According to optB88-vdW//rev-vdW-DF2, Al(CH3)3* dissociation into Al(CH3)2* and CH3* on F-precovered Rh(111) (9.9 F/nm²) (1.01 nm² surface supercell) (remark: the same calculation in rev-vdW-DF2 missed its lab check on clean surfaces' barriers; only an estimate, as no saddle converged; a reactant or product has no intact minimum) has an apparent activation energy relative to the gas-phase reactant of -4.14 eV and a change in transition-state energy from the clean surface, with both energies relative to the gas of -1.99 eV.

According to DFT-r2SCAN, an O atom (bonded to 2 Ga and 1 Zn; 3.18 Å from the defect) at interstitial H (charge -1; as H on metal; nearest metals Zn at 1.7 Å, Ga at 1.7 Å, Ga at 2.8 Å, Ga at 3.0 Å and Ga at 3.4 Å) in amorphous gallium zinc oxide with an atomic Ga:Zn ratio of 2:1 (remark: not checked against measurements; a learned potential made the glass; usually not the lowest form at this charge; without the cell's charged background, about 0.2 eV higher per unit of positive charge; with the core hole its sign may differ) has an initial-state O 1s core-level binding energy shift relative to the O average in the defect-free film of 0.12 eV and an O 1s BE shift (initial state only, same atom, defective minus pristine) of -0.15 eV.

According to PBEsol on HSE06 geometries, Sr on Ga's site in β-Ga2O3 (space group C2/m) (charge +1, spin 1, on the Ga site with 6 O at a mean 2.00 Å, about Cs symmetry, nucleus: Ga with 6 O at 1.93 to 2.08 Å, 4.11 Å from the atom with the most spin, mean of 2 alike) (remark: a lower, rearranged state exists) has a ⁶⁹Ga quadrupole coupling constant of 17.4 MHz and a ∫(ρ↑ − ρ↓) dV over the atom's Voronoi cell of 0.002 electrons.

According to optB88-vdW on rev-vdW-DF2 geometries, an ordered monolayer of the sulfonic acid C4H10O3S (R-SO3H → RSO3* + H*, R = butyl, H* on a surface anion) on pristine (110) face of RuO2 (Γ = 3.4 molecules nm⁻², 2/cell) (remark: not checked against measurements; r2SCAN+rVV10's magnetism here may be an artefact; noisy by about 0.05 eV) has a work function Φ of the uncoated substrate of 5.76 eV.

At the LAK on r²SCAN geometries level, an In atom (bonded to 6 O; to 5 O without the defect; 3.88 Å from the defect) at interstitial H (charge -1; as H on metal; nearest metals In at 1.8 Å, In at 2.3 Å, Ga at 2.4 Å, Ga at 2.6 Å and Ga at 2.9 Å) in amorphous In-Ga oxide (In:Ga = 3:1) (remark: such values missed their lab check, which had only other elements; a learned potential made the glass; it may ionize in a larger cell; usually not the lowest form at this charge; the sign means little, as η is near 1) shows an indium-115 quadrupolar coupling C_Q of 189 MHz.

At the LAK on r²SCAN geometries level, a Zn atom (bonded to 4 O; 3.21 Å from the defect) at interstitial H (charge -1; as a hydroxyl; nearest metals Ga at 2.4 Å, Ga at 2.6 Å, Zn at 2.7 Å, Ga at 3.0 Å and Ga at 3.2 Å) in amorphous gallium zinc oxide with an atomic Ga:Zn ratio of 5:1 (remark: such values missed their lab check; a learned potential made the glass; metals trap two of the electrons; includes a lasting rearrangement of the glass) shows a ⁶⁷Zn C_Q of -23.1 MHz.

According to DFT-r2SCAN, a Si dangling bond (backed by three Si, a centre of the Pb family) near the interface of HfO2/SiO2 on Si(110) (0.6 Å into the Si from interface 4, the lower (110) face of Si against SiO2) (remark: one site in one model; shallow levels aren't counted) has an equilibrium charge state at EF = E_VBM of Si of 0.00 e and a stable charge state with the Fermi level at the conduction band minimum of Si of -1 e.

At the PBEsol on HSE06 geometries level, a nearest-neighbor Hf_Al–O_N pair in AlN (charge +1, spin 1/2, about C1 symmetry, nucleus: Al with 4 N at 1.88 to 1.90 Å, 5.28 Å from the atom with the most spin) shows an aluminum-27 nuclear quadrupole coupling eQV_zz/h of -1.80 MHz and a ∫(ρ↑ − ρ↓) dV over the atom's Voronoi cell of 0.011 electrons.

According to transition-state theory with Eckart tunneling on PW6B95-D3(BJ)//ωB97X-D3(BJ), the homogeneous gas reaction in which TaH3(CH3O)2 and SiH4 swap ligands to yield TaH4(CH3O) and SiH3OCH3 (remark: not checked against measurements; in ωB97M-V at 300 °C it's limited by the products' separation, so only an upper bound) has a log10 k_HPL at 100 °C (k in cm³/molecule/s) of -26.0, a log10 k_HPL at 200 °C (k in cm³/molecule/s) of -22.0, a log10 k_HPL at 300 °C (k in cm³/molecule/s) of -19.5 and a log10 k_HPL at 400 °C (k in cm³/molecule/s) of -18.1.

At the r²SCAN on HSE06 geometries level, the Pt_i defect in α-Al2O3 (charge +1, spin 1/2, about C1 symmetry, nucleus: O with 3 Al at 1.86 to 1.94 Å and 1 Pt at 2.02 Å, 2.02 Å from the atom with the most spin) shows an electric quadrupole interaction constant eQV_zz/h of O-17 of -4.39 MHz and a ∫(ρ↑ − ρ↓) dV over the atom's Voronoi cell of 0.094 electrons.

At the RPBE//r²SCAN+rVV10 level, the reaction PH2* + H* → PH* + H2(g) (elimination from an adsorbed fragment; the group's H leaves with the other site's H) at two bonded surface atoms (Ge-PH2 and Ge-H) on otherwise H-covered Ge(110) (1.36 nm² cell) (remark: not checked against measurements; the path's product lies well above the lowest) shows a reverse reaction barrier relative to the adsorbed product state of 0.06 eV.

At the DFT-r2SCAN level, a nearest-neighbor Si_Hf–Cu_i pair in m-HfO2 (charge +2, C1 symmetry, local vibrational mode: the only one, mainly a stretch of O-Si) (remark: its lab check passed, but had no case like this; may lie within the host's longitudinal optical band) shows an isotopic shift Δν in the harmonic approximation (³⁰Si relative to ²⁸Si at the Si atom of the defect) of -7.7 cm-1 and a ¹⁶O → ¹⁸O isotope shift of the harmonic frequency for an O atom 1.66 Å from the defect Si atom of -29.0 cm-1.

At the r²SCAN ΔSCF on r²SCAN+rVV10 geometries level, an N atom (in C6H18N3Ti; bonded to 2 C and Ti) of the adsorbed product of the step O-H* + Ti(NMe2)4 → O-Ti(NMe2)3* + HNMe2 on hydroxylated bixbyite In2O3(111) substrate with 3.4 × 10¹⁴ bridging OH groups/cm² (at a coverage of 0.56/nm²) (remark: its lab check passed, but had no case like this; the product may have lower forms) shows an EB(N 1s) (adsorbate-free surface E_vac = 0, calibrated to one experimental line) of 402.55 eV.

At the r²SCAN+rVV10//rev-vdW-DF2 level, the reaction HCHO* → HCO* + H* on Mo(110) precovered with 2.3 acac per nm² (1.75 nm² cell, acac: acetylacetonate) (remark: the same calculation in rev-vdW-DF2 missed its lab check on clean surfaces' barriers; the layer has a lower arrangement that the search missed) shows a transition-state energy relative to the adsorbed reactant of 0.54 eV.

According to DFT-PBEsol, the band of the O-H stretch of weakly hydrogen-bonded OH bonded to Si (the highest in wavenumber of 3 such; one mode per cell) at the reacting site after the step Hf-O-H* + TiCl4 → Hf-O-TiCl3* + HCl (earlier: HfCl4 binds at O-H and loses Cl as HCl, then H2O replaces the grafted group's Cl with OH, releasing HCl (three times)) on alpha-cristobalite SiO2 (101) surface carrying 4.9 × 10¹⁴ single silanols/cm² (1.6 nm² supercell) (remark: such values missed their lab check in r2SCAN+rVV10; the product may have lower forms) has a harmonic frequency ω of 3626 cm-1.

At the r²SCAN on HSE06 geometries level, the N_i defect in ZnGaInO4 (space group P2/m, monoclinic) (Ga and Zn ordered in rows, charge 0, spin 1/2, about Cs symmetry, nucleus: N with 1 O at 1.34 Å, 1 Ga at 1.91 Å and 1 In at 2.18 Å, part of the defect and with the most spin) (remark: in a test radical the isotropic part was over 25% off the all-electron value) shows an a_iso(¹⁴N) of 52.8 MHz and a nitrogen-14 anisotropic hyperfine parameter (A∥ − a)/2 of 38.8 MHz.

At the DFT-r2SCAN level, an O atom (bonded to 2 In and 1 Zn; 2.92 Å from the defect) at an O vacancy (charge +2; the missing O was bonded to 2 In and 1 Ga; nearest metals Ga at 1.8 Å, In at 2.4 Å, In at 2.6 Å, Zn at 3.2 Å and In at 3.5 Å) in amorphous In-Ga-Zn oxide (In:Ga:Zn = 5:1:6) (remark: not checked against measurements; a learned potential made the glass; without the cell's charged background, about 0.2 eV higher per unit of positive charge; with the core hole its sign may differ) shows an initial-state O 1s core-level binding energy shift relative to the O average in the defect-free film of 0.05 eV and an O 1s BE shift (initial state only, same atom, defective minus pristine) of 0.26 eV.

At the rev-vdW-DF2//r²SCAN+rVV10 level, AsH3 adsorbed on a bare In0.5Ga0.5As(110) slab (undissociated, 0.69 molecules/nm²) (remark: the same calculation in r2SCAN+rVV10 missed its lab check; the alloy is an ordered stand-in) shows a binding energy to the surface (negative if bound) of -0.48 eV.

At the rev-vdW-DF2 with HSE06 band edges level, the Er_Mg defect in ordered Mg0.5Zn0.5Se (space group P-4m2, tetragonal) (ordered alloy, chemical potentials referenced to the elemental phases) (remark: the guest's 4f shell is frozen; not checked against measurements) shows a defect formation energy with EF halfway between the VBM and CBM of -0.56 eV and a most stable charge state with the Fermi level at midgap of 1 e.

At the PBEsol with a finer k-mesh on r²SCAN+rVV10 geometries level, a shorted capacitor of wurtzite Al0.67Sc0.33N (0001) between Pt(111) electrodes (8 cation planes thick, ordered alloy with zigzag chains of the rarer cation, fcc Pt strained to fit the film, abrupt single-domain model, with Al in place of the metal of the electrode's first plane at its top interface, at the top electrode) (remark: the same calculation in r2SCAN+rVV10 missed its lab check; an electrode reconstructed; includes any change in the interface's bonding) shows a ΔφBn on switching P from pointing toward the electrode to pointing away from it of 0.67 eV.

According to LAK with a full core hole on r²SCAN geometries, an O atom (of a hydroxyl; neighbours Ga at 1.87 Å (which has 4 O), In at 2.18 Å (6 O); H at 1.028 Å; 1.03 Å from the defect) at interstitial H (charge +1; as a hydroxyl; nearest metals Ga at 2.3 Å, Zn at 2.5 Å, Ga at 2.7 Å, In at 2.7 Å and Ga at 3.0 Å) in amorphous oxide with a metal composition of In:Ga:Zn = 3:2:1 (1 eV broadening, energies calibrated against the measured ZnO peak) (remark: such values missed their lab check; a learned potential made the glass) has an oxygen K-edge XAS onset (0.25 Mb cross-section threshold) of 533.54 eV, an absorption-weighted mean photon energy ⟨E⟩ at the O K edge from 528 to 548 eV of 539.63 eV, an E_peak (O K-edge XAS, peak 1 of 2) of 535.1 eV and an E_peak (O K-edge XAS, 2nd of 2 peaks) of 540.2 eV.

At the DD-r²SCAN level, the Ir_Ti defect in rutile TiO2 (space group P4_2/mnm, tetragonal) (N↑ − N↓ equivalent to 2 μB at q = +1 and 1 μB at q = 0) (remark: depends on the cell's size; the host also self-traps holes; such values missed their lab check) shows a vertical PL energy, valence band hole captured by the defect at q = 0 of 0.90 eV and a vertical excitation energy from the VBM to the defect level, initial charge state +1 of 2.29 eV.

At the binary-encounter-Bethe (BEB) theory on G0W0 levels//ωB97X-D3(BJ) level, gaseous GaMe2(OiPr) (name: isopropoxodimethylgallium) (remark: not checked against measurements) shows a 70 eV total electron ionisation (EI) cross-section of 20.1 Å², a 100 eV total electron ionisation (EI) cross-section of 19.7 Å², a 200 eV total electron ionisation (EI) cross-section of 16.0 Å², a 500 eV total electron ionisation (EI) cross-section of 9.67 Å² and a 1000 eV total electron ionisation (EI) cross-section of 5.98 Å².

At the RPBE//r²SCAN+rVV10 level, the removal of one surface atom as GeCl4(g) on GeO2(110) (rutile, initially clean) following 1:2 O-to-Cl exchange of 2.8 O/nm² (surface unit cell of 1.07 nm²) (remark: not checked against measurements; an upper bound; sensitive to the slab's thickness) shows an energy cost of removal at the easiest site found, with any ligands abstracted from the surface of -0.54 eV.

At the harmonic transition-state theory on optB88-vdW//rev-vdW-DF2 level, the reaction Ir(EtCp)(chd)* + O* → Ir(chd)* + cyclo[C(CH2CH3)(O)CHCHCHCH]* on Ir(111) precovered with 5.0 O per nm² (1.61 nm² cell, chd: 1,3-cyclohexadiene) (remark: the same calculation in rev-vdW-DF2 missed its lab check on clean surfaces' barriers; an adsorbed state may be short-lived; the path may rise further; only an estimate, as no saddle converged; may be too fast, as any rise to the separated fragments isn't counted) shows a log10 of the forward rate constant in site⁻¹ s⁻¹ at 200 °C and unit coverages of -0.5, a log10 of the forward rate constant in site⁻¹ s⁻¹ at 300 °C and unit coverages of 1.6 and a log10 of the forward rate constant in site⁻¹ s⁻¹ at 400 °C and unit coverages of 3.1.

According to rev-vdW-DF2//r²SCAN+rVV10, Sn(NMe2)4 adsorbed on bare β-Si3N4(0001) (coverage 0.67 per nm², intact) (remark: not checked against measurements; the surface is metastable, as it has a lower form) has a binding energy to the surface (negative if bound) of -5.28 eV.

At the ωB97M-V/C-PCM//B3LYP-D4 level, the edge-site Si(OH)F-Si bond of a Si10 cluster model of H-terminated Si(100), oxidized in water by a H2O2 + HCl mixture (3 additional explicit water molecules, 1 M preassociated etchant, stepwise oxidation) (remark: this method missed its lab check) shows a free energy of the pre-reaction complex with respect to the isolated reactants at 25 °C of 14.4 kJ/mol, a G(adduct intermediate) − G(separated reactants) at 25 °C of 53.7 kJ/mol, a relative Gibbs energy of TS2 at 25 °C (forming Si–O, breaking Si–Si and O–O, 2 H transfers, separated reactants = 0) of 68.5 kJ/mol and a free energy of the product complex with respect to the isolated reactants at 25 °C of -518.7 kJ/mol.

According to RPBE, CdS (space group F-43m, cubic) (tensile axis ∥ [100], all other σij = 0) (remark: past the first instability in r2SCAN) has a true stress in tension at 40% strain of 17.2 GPa, a true stress in tension at 42.5% strain of 17.8 GPa, a true stress in tension at 45% strain of 18.3 GPa, a true stress in tension at 47.5% strain of 18.6 GPa, a true stress in tension at 50% strain of 18.8 GPa and a true stress in tension at 52.5% strain of 18.9 GPa.

At the r²SCAN+rVV10 level, H_ad–Mn_Mo complex, free-standing 2H-phase MoSe2 single layer (remark: the same atoms are lower as another defect; a lower bound, as the guest's own compounds aren't counted; not checked against measurements) shows an E_f(q=0) (Mo-rich, Mn referenced to α-Mn, H referenced to H2 gas) of 2.14 eV and an E_f(q=0) (Se-rich, Mn referenced to α-Mn, H referenced to H2 gas) of 0.09 eV.

At the PBEsol ΔSCF on r²SCAN+rVV10 geometries level, an O atom (bonded to H and C, and to 2 Ta of the surface) of intact adsorbed HCOOH on clean Ta(110) surface (at a coverage of 0.81/nm²) (remark: not checked against measurements) shows an O 1s BE shift (adsorbate-free surface WF added, ref. O bound to H and C in HCOOH gas) of -1.64 eV.

According to PBEsol on r²SCAN geometries, Mg diffusion via vacancies in Ta2C (space group P-3m1, trigonal) (on the Ta sublattice, in a pair with one Ta vacancy) (remark: not checked against measurements) has a solute–vacancy binding energy (positive = attractive) of 0.88 eV.

At the binary-encounter-Bethe (BEB) theory on Hartree-Fock orbitals with an ωB97M-V threshold level, gaseous MgCp(SiMe3) (name: (cyclopentadienyl)(trimethylsilyl)magnesium) (remark: not checked against measurements) shows a 10 eV total electron ionisation (EI) cross-section of 1.10 Å², a 12 eV total electron ionisation (EI) cross-section of 2.68 Å², a 15 eV total electron ionisation (EI) cross-section of 5.28 Å², a 20 eV total electron ionisation (EI) cross-section of 11.2 Å², a 30 eV total electron ionisation (EI) cross-section of 19.2 Å² and a 50 eV total electron ionisation (EI) cross-section of 25.3 Å².